DFT results

Substitutional In on the Hf site (In(Hf)) in m-HfO2 (in the q = -1 charge state) was studied in GGA-PBEsol, where its separation between indium and its 7th closest neighboring oxygen atom equals 2.35 Å and its k_stretch(In–O) for the 7th nearest O equals 0.4 eV/Å².
Within HSE, ZnInGaO4 [R3m] (ordered approximant) is found to have a distance between In and its 6 nearest O neighbours of 2.19 Å and a spring constant along the In–O axis for each of the 6 nearest O atoms of 4.1 eV/Å².
Within r²SCAN, substitutional In on the Al site (In(Al)) in sapphire (Al2O3) (neutral charge state) is found to have a distance between In and its 3 nearest O neighbours of 2.01 Å, a spring constant along the In–O axis for each of the 3 nearest O atoms of 14.3 eV/Å², an interatomic distance r between In and its 4th–6th closest O atoms of 2.18 Å and an In–O stretching force constant for the 4th to 6th nearest O atoms of 5.3 eV/Å².